crystal; symmetry; theory; density of states within about 0.4 eV of the Fermi level [states/eV per atom]
Sr2Ni2SnSi3 (strontium nickel tin silicide); Cm, no. 8; HSE06; 0.318